DFT results

compound & space group & case & method & remark & result & observed \\
\hline
Br2 Cl4 K2 S1 & I4/m, #87 & - & r²SCAN+D4 & - & average high-frequency dielectric constant 3.831; isotropically averaged refractive index n(λ → ∞) 1.957 & - \\
CuInTe$_{2}$ (copper indium telluride) & I-42d, #122 & under biaxial strain of -0.5% in the (110) plane & GLLB-SC & - & theoretical electronic band gap 0.7 eV & unstrained CuInTe2 (I-42d): band gap 0.96 eV (approximate) \\
Mg2 Sc1 Sn1 & P4/mmm, #123 & under 4 GPa & DFT (r2SCAN) & - & volume 20 Å³ per atom & - \\
Au2ZnCl4 & I-4 & - & TM & doubtful: it relaxed to a cell whose proportions differ from the given one's by over 8% & E$_{form}$ -0.4 eV atom⁻¹ & - \\
Si3 Y2 & Fdd2, #43 & - & DFT (r2SCAN) & - & λ$_{ep}$ 0.409; mean free path l$_{e}$ of conduction electrons at 300 K 5.385 nm & - \\
Ti2W3C2N3 & P-6m2 & - & DFT (PBEsol) & - & average DOS within approximately ±0.2 eV of the Fermi level 0.547 states/eV per atom; isotropic shear modulus μ (Hill approximation) 192.6 GPa; isotropic Young's modulus in the Voigt–Reuss–Hill (VRH) scheme 485.3 GPa; elastic stiffness c11 603.5 GPa; elastic stiffness c12 202.9 GPa; elastic stiffness c13 164.5 GPa & - \\
Al1 Cu1 Mg2 Se4 & I-42m, #121 & - & hybrid DFT (HSE06) & - & theoretical electronic band gap 2.7 eV & - \\
Ag1 As1 In2 S2 & I-4m2, #119 & under 1 GPa & MACE-MPA-0 (machine-learned potential) & without LO-TO splitting & highest-frequency Γ mode without LO–TO splitting 278 cm^-1 & - \\
Au4 In7 Sn1 & P-43m, #215 & - & hybrid DFT (HSE06) & - & theoretical electronic band gap 0.0 eV & - \\
F4 O2 Rb2 S1 & I4/mmm, #139 & - & hybrid DFT (HSE06) & - & electron effective mass 0.64 m_e & - \\
Ti4CSb2P & P-3m1 & - & rVV10 & - & volume 17 Å³ per atom & - \\
Al1 Ba1 Si2 Zn1 & I-4m2, #119 & - & vdW-DF3-opt1 & - & average DOS within approximately ±0.2 eV of the Fermi level 0.405 states/eV per atom & - \\
AtCl3 & Cmc21 & +5.4% shear strain between [100] and [001] & PET-MAD-S 1.6+D3(BJ) (machine-learned potential) & doubtful: it relaxed to a cell whose proportions differ from the given one's by over 8% & lowest zone-center optical phonon frequency (negative if imaginary) 36.95 cm^-1 & - \\
Ga1 O6 Sc1 W1 & P-31c, #163 & - & DFT (PBEsol) & - & volume 11 Å³ per atom & - \\
Ni3Sb & Pm-3m & - & DFT (PBEsol) & - & electrical resistivity at 300 K 28 μΩ cm & - \\
Br2 Ca1 Cl2 Sr1 & P-1, #2 & - & DFT (PBEsol) & - & lowest zone-center optical phonon frequency (negative if imaginary) 59.49 cm^-1; average high-frequency dielectric constant 3.189; isotropically averaged refractive index n(λ → ∞) 1.786 & - \\
F6 Mo1 V1 & R-3, #148 & - & MACE-MPA-0 (machine-learned potential) & without LO-TO splitting & highest-frequency Γ mode without LO–TO splitting 541 cm^-1 & - \\
Al5As2Sb3 & I-4m2 & -1% biaxial strain in the (001) plane & r²SCANh & - & theoretical electronic band gap 1.6 eV & - \\
Mg2 Pd3 Sn1 & C2/m, #12 & - & HSE12 & - & volume 16 Å³ per atom & - \\
Co7 Mn1 & Fm-3m, #225 & - & TM & - & average DOS within approximately ±0.2 eV of the Fermi level 0.870 states/eV per atom; spin polarisation near the Fermi level -38.68 %; largest local magnetic moment (spin contribution) 2.924 Bohr magnetons & - \\
Ba3 S2 Se4 Sr3 & C2, #5 & - & hybrid DFT (HSE06) & - & volume 32 Å³ per atom & - \\
Sc5Nb2O12 & C2/m & - & DFT (PBEsol) & - & Debye temperature Θ$_{D}$ from the average sound velocity 443.7 K & - \\
Ba1 Sr3 Zn2 & P4mm, #99 & -1% strain applied along the [001] axis & v2-sregTM & - & average DOS within approximately ±0.2 eV of the Fermi level 0.887 states/eV per atom & - \\
Mg1 S1 Se2 Zn2 & Cm, #8 & - & MGGAC & - & theoretical E$_{g}$ (direct) 3.202 eV & - \\